Y2MnGa3 (P63/mmc), substitutional copper on the manganese site (Cu_Mn), doped with 16.7% copper
functional: GGA-PBEsol
density of states within about 0.4 eV of the Fermi energy: 0.718 states/eV per atom
near-E_F spin polarization: -16.69 %
M_tot per cell: 11.24 μ_B
maximum atom-resolved spin moment: 2.870 μ_B